Task: estimate the r2SCAN result for ZrTi2Ga4 in I4/mmm.
Answer: unit cell dimension a 6.524 Å and lattice parameter c 5.440 Å

Q: What does r²SCAN+rVV10 give for vacancy-compensated Zn-doped zinc-blende AlN (18.8% of cation sites substituted, 6.25% of N sites vacant) (stress-free, one quasi-random Al39Zn9N45 cell) (remark: not checked against measurements)?
A: The a-axis length is 4.429 Å.